TiZrVTe6 (space group Cm, monoclinic) | r²SCAN+rVV10 | magnetic moment 0.20 μB/atom
CuAl2O4 (space group Fd-3m), -1% uniaxial strain along [001] | r²SCAN+SOC | magnetic moment 0.14 μB/atom
Sr2RuFeO6 (space group C2/m) | DFT-PBEsol | magnetic moment 0.57 μB/atom
AgNiF4 (space group P21/c, monoclinic), spins parallel | PBEsol+U | magnetic moment 0.23 μB/atom
Ta2VSnSe8 (space group P3m1, trigonal), -1% uniaxial strain along [11-20] | optB88-vdW | magnetic moment 0.09 μB/atom
Sc2MnNiO6 (space group P21/c, monoclinic) | DFT-PBEsol | magnetic moment 0.50 μB/atom
VFePdNi (space group P2/m, monoclinic) | optB88-vdW | magnetic moment 0.60 μB/atom
Hf2Ir2Co2ZnIn (space group P-4m2, tetragonal) | WC | magnetic moment 0.14 μB/atom
NaRhF6 (space group R-3, rhombohedral) | WC | magnetic moment 0.25 μB/atom
V4SeTe7 (space group P3m1, trigonal), on the lattice of Mo4SeTe7 | rSCAN | magnetic moment 0.33 μB/atom
PdFeCl4 (space group I-4, tetragonal), spins 90° spiral | DFT-PBEsol | magnetic moment 0.00 μB/atom
B20 MnSi | DFT (LDA) | magnetic moment 0.35 μB/atom [measured: saturation moment per atom 0.2 μB (below Curie temperature)]
MnFe4Co2Ni (space group I4/mmm, tetragonal) | hybrid DFT (HSE06) | magnetic moment 2.47 μB/atom
TiIn2AlO6 (space group R3, rhombohedral), +2% biaxial strain in the (0001) plane | DFT (LDA) | magnetic moment 0.07 μB/atom
Co7AuIn4 (space group P-6m2, hexagonal) | DFT (r2SCAN) | magnetic moment 0.97 μB/atom
Co2Ge (space group P-62m, hexagonal) | DFT-PBEsol | magnetic moment 0.63 μB/atom